{"compound": "Ru", "space_group": "P6_3/mmc, no. 194", "system": "Ar trapped at a vacancy, p(Ar) = 1 bar, vacancies in thermal equilibrium, compound formation neglected", "method": "PBEsol on rescaled r2SCAN geometries", "remark": "not checked against measurements", "log₁₀ solubility of Ar (Ar/host atomic ratio) at 100 °C": -122.9, "log₁₀ solubility of Ar (Ar/host atomic ratio) at 400 °C": -70.9, "log₁₀ solubility of Ar (Ar/host atomic ratio) at 800 °C": -46.7}